Calculated properties

r2SCAN meta-GGA run on ordered Cd0.8Zn0.2S0.4Te0.6 [R3m, No. 160] (remark: without LO-TO splitting) finished: highest optical phonon frequency at Γ = 285 1/cm
rVV10 run on CuAlTe2 (copper aluminium ditelluride) [Pm, No. 6], at 0.5 GPa (remark: without LO-TO splitting) finished: highest optical phonon frequency at Γ = 324 1/cm